Calculated properties

SrRuFeGe2 (strontium ruthenium iron germanide) (#119) by hybrid DFT (HSE06) -> density of states within about 0.2 eV of the Fermi level 0.293 states/eV per atom, spin polarisation near the Fermi level 18.88 %, largest spin moment on one atom 3.021 μB
beta-Ni2P2O7 by BEEF-vdW (remark: not the ground state) -> largest spin moment on one atom 1.658 μB
Ta-Rh-Al compound TaRh4Al5 (#123) by SG4 -> density of states within about 0.2 eV of the Fermi level 0.317 states/eV per atom
Nb14VSn (P4/mmm), Ta substituting for Nb (site 3 of 5), 1 in 28 by r2SCAN+SOC -> density of states within about 0.4 eV of the Fermi level 1.106 states/eV per atom
Hf5CN4 (#139), neutral Hf-site vacancy (V_Hf) (next to 1 C and 5 N), 50-atom simulation cell, with respect to the elemental phases by hybrid DFT (HSE06) (remark: doubtful: it includes the strain energy of another functional's geometry) -> formation energy 2.68 eV
Cu7P (copper phosphide) (#225), neutral P-on-Cu antisite (P_Cu) (next to 10 Cu and 2 P), simulation box of 32 atoms by DFT (PBEsol) -> density of states within about 0.4 eV of the Fermi level 0.314 states/eV per atom
La4AuBr5 (lanthanum gold bromide) (#12) by PET-OMat-S (machine-learned potential) -> volume 35.2 Å³ per atom
In-Al compound In8Al, slab model of the (100) surface, slab thickness of about 10 Å by DFT (r2SCAN) -> density of states within about 0.2 eV of the Fermi level 0.456 states/eV per atom